{"compound": "low-density a-InGaZnO4 (ρ = 5.24 g/cm³)", "system": "O atom (bonded to 2 In and 2 Zn; 3.53 Å from the defect) at an O vacancy (charge 0; the missing O was bonded to 2 In, 1 Ga and 1 Zn; nearest metals Ga at 1.6 Å, Zn at 1.7 Å, In at 2.5 Å, In at 3.2 Å and Ga at 3.8 Å)", "method": "LAK on r2SCAN geometries", "remark": "such values missed their lab check; a learned potential made the glass", "quadrupole coupling C_Q of ¹⁷O [MHz]": 1.08}